First-principles data

| Compound | Symmetry | System | Theory | Result |
|---|---|---|---|---|
| Fe$_{7}$Co$_{4}$Ga | P$\bar{1}$ | (1$\bar{2}$0) face | DFT-r2SCAN | surface energy per unit area 2.4 J/m² |
| Ni$_{6}$GeB$_{2}$ | Immm | - | DFT-r2SCAN | bulk modulus B$_{0}$ 227 GPa |